First-principles data

Compound & System & Functional & Remark & Result \\
\hline
InF$_3$ (01$\bar{1}$2) & ligand transfer F* + HCl → Cl* + HF, which hands Cl to a top In atom (originally bonded to 6 F), in-plane supercell area: 1.17 nm2 & HSE06-D3(BJ)//r2SCAN+rVV10 & not checked against measurements & energy of the most stable bound configuration located relative to reactants at infinite separation -1.49 eV; ΔE$_{rxn}$ from the most strongly bound state found to the separated products 1.05 eV \\
fluorinated β-Ga$_2$O$_3$(010), θ(F) = 11.6 nm⁻² & ligand transfer F* + SiBr4 → Br* + SiFBr3, which hands Br to a top Ga atom (originally bonded to 3 F and 2 O), in-plane supercell area: 1.37 nm2 & RPBE//r2SCAN+rVV10 & not checked against measurements; the surface is metastable, as it has a lower form & energy of the most stable bound configuration located relative to reactants at infinite separation -0.43 eV; ΔE$_{rxn}$ from the most strongly bound state found to the separated products -0.42 eV \\
ZnF$_2$ (110) & ligand transfer F* + BBr3 → Br* + BFBr2, which hands Br to a top Zn atom (originally bonded to 5 F), in-plane supercell area: 1.65 nm2 & r2SCAN+rVV10 & not checked against measurements & energy of the most stable bound configuration located relative to reactants at infinite separation -2.14 eV \\
alpha-AlF$_3$ (01$\bar{1}$2), 6-fold coordinated site & ligand transfer F* + BCl3 → Cl* + BFCl2, which hands Cl to a top Al atom (originally bonded to 6 F), in-plane supercell area: 1.92 nm2 & ωB97M-V//r2SCAN+rVV10 & not checked against measurements & energy of the most stable bound configuration located relative to reactants at infinite separation -1.51 eV; ΔE$_{rxn}$ from the most strongly bound state found to the separated products 1.21 eV \\